{"formula": "HfSiO4 with an amorphous structure", "case": "reaction Hf-O + H2S → Hf-SH + H-O of one molecule with one Hf-O bond, attack at the Hf of one HfO6 unit, 2.06 Å bond taken as typical, leaving O shared by 3 Hf at 111° and 115° to this bond", "xc": "PBE0-D3(BJ) on r2SCAN+rVV10 geometries", "remark": "barely checked against measurements; a learned potential made the glass; other bonds change too; probably about 0.2 eV too low, to judge by coupled cluster on molecules; the search is unsure in glasses with a metal; the attacked bond doesn't fully break", "ETS (vs. free gas + empty glass) [eV]": 1.42, "reaction barrier measured from the molecule's most stable state beside the bond [eV]": 0.70}
{"formula": "OH-terminated α-cristobalite SiO2(101) with 4.9 single Si-OH groups per nm²", "case": "band of the O-H stretch of OH bonded to Si (one mode per cell) at the reacting site before the step O-SiMe3* + ZnEt2 → O-ZnEt* + SiMe3Et (earlier: SiMe3(NMe2) binds at O-H and loses NMe2 as HNMe2), lateral cell size 1.6 nm²", "xc": "PBEsol", "remark": "such values missed their lab check in r2SCAN+rVV10", "ω_harm [1/cm]": 3651}